Crystal & System & Functional & d(Zr–I) [Å] \\
\hline
gaseous zirconium tetraiodide (ZrI4) & Zr atom (bonded to 4 I), gas phase, single molecule & r²SCAN+rVV10 & 2.69 \\